low-density amorphous structure of InGaZnO4 at 4.75 grams per cubic centimetre, O atom (of a hydroxyl; neighbours Zn at 2.11 Å (which has 4 O), In at 2.24 Å (5 O), Zn at 2.25 Å (4 O); H at 0.975 Å; 0.98 Å from the defect) at interstitial H (charge +1; as a hydroxyl; nearest metals Zn at 2.4 Å, Zn at 2.4 Å, Ga at 2.7 Å, In at 2.9 Å and Zn at 3.4 Å); HSE06 on r2SCAN geometries (remark: such values missed their lab check; a learned potential made the glass); electric quadrupole coupling constant C_Q of the O-17 nucleus: -5.37 MHz; asymmetry parameter η of the electric field gradient tensor: 0.21
BuSH adsorbed on amorphous SiO2 with 2.1 OSiMe3 and 2.1 OH per nm², coverage 0.69 per nm², intact; ωB97M-V//r2SCAN+rVV10 (remark: not checked against measurements; one small patch, and a learned potential made the glass; the surface is metastable, as it has a lower form); adsorption energy E_ads (negative = exothermic): -0.73 eV